Computed values

crystal	symmetry	case	functional	remark	result	experiment
ScSe	-	film with its surfaces parallel to the (001) planes, thickness ~8 Å, Mn replacing the outermost Sc atoms	DFT-PBEsol	-	work function φ 4.12 eV	-
SrCu2O3 (100) surface	Cmmm	slab thickness = 3.9 Å	MACE-MPA-0 (machine-learned potential)	-	surface formation energy 0.84 J/m²	-
HfO2	Pca2_1	-	DFT-r2SCAN	doubtful: it includes the strain energy of another functional's geometry	ΔH_f -3.90 eV atom⁻¹	HfO2 (phase not stated): formation enthalpy = -1118 kJ/mol (298 K)
ZrTiSi4	P2/c	(001) surface, 6.4 Å film	DFT-r2SCAN	-	surface formation energy 1.92 J/m²	-
Au2PbP2	Cmcm	(110) surface, 9.5 Å film	DFT-PBE	-	surface formation energy 0.36 J/m²	-
FeB-type TiSi (100) surface	Pnma	slab thickness = 9.6 Å	PET-OMAD-S (machine-learned potential)	-	surface formation energy 2.49 J/m²	-
BaAl5O9	P63/mmc	C substituting for O (site 1 of 3), 1 in 18	DFT-PBEsol	doubtful: it includes the strain energy of another functional's geometry	energy of substitution 8.33 eV	-
Cd4SeTe3 (010) surface	Cm	slab thickness = 9.2 Å	MACE-MPA-0 (machine-learned potential)	-	surface formation energy 0.15 J/m²	-
Cu6SeS5	P3m1	neutral Cu vacancy (V_Cu) (site 1 of 6), simulation box of 36 atoms	DFT-PBE	-	average nearest-neighbor outward relaxation at the defect site -0.094 Å; largest displacement magnitude among host-lattice atoms 0.121 Å	-
ScBiSb2Te6	-	sheet	DFT-HSE06	-	computed largest E_g near the Fermi energy 1.245 eV; computed HOMO-LUMO energy gap ΔE_HL 1.245 eV	-
Sc3In2N5	C2/m	-	PET-MAD-S 1.6 (machine-learned potential)	-	lowest zone-centre optic mode frequency (negative when imaginary) 121.7 1/cm	-
Rh	Fm-3m	-	DFT-PBE	-	density of states within about 0.2 eV of the Fermi energy 1.358 states/eV per atom; average Fermi velocity 5.904 10⁵ m/s	-